Crystal; Space group; Theory; Result; experiment
Ti₂PbRb₂O₆; I4/mmm, #139; r2SCAN; "density 5.54 g/cm³; formation energy with respect to competing phases 85 meV atom⁻¹; crystal binding energy relative to isolated atoms 5.32 eV per atom"; -
Si₃O₁₁P₂; P-1, #2; r2SCAN+rVV10; "density 2.49 g/cm³; formation energy with respect to competing phases 15 meV atom⁻¹; crystal binding energy relative to isolated atoms 6.04 eV per atom"; -
LiSbO₃; C2/m, #12; r2SCAN; "density 5.06 g/cm³; crystal binding energy relative to isolated atoms 4.37 eV per atom"; -
Pt₂TiLi; Fm-3m, #225; r2SCAN; "density 12.90 g/cm³; formation energy with respect to competing phases 40 meV atom⁻¹; crystal binding energy relative to isolated atoms 5.29 eV per atom; DOS at the Fermi level 0.60 per eV per atom"; -
NaMg2GaTe4; I-42m; r2SCAN+rVV10; "density 4.04 g/cm³; formation energy with respect to competing phases 29 meV atom⁻¹; crystal binding energy relative to isolated atoms 3.07 eV per atom"; -
AlGdO₃; R-3c, #167; r2SCAN; "density 7.49 g/cm³; formation energy with respect to competing phases 10 meV atom⁻¹; crystal binding energy relative to isolated atoms 6.80 eV per atom"; AlGdO3 (perovskite, Pnma): density 7.44 g/cm³ (from unit-cell volume)
UHf23CO23N16; Pm; r2SCANh; density 9.16 g/cm³; -
Ta₃Hf₁₃N₁₆; Pm-3m, #221; r2SCAN; "density 14.05 g/cm³; crystal binding energy relative to isolated atoms 7.44 eV per atom; DOS at the Fermi level 0.291 per eV per atom"; -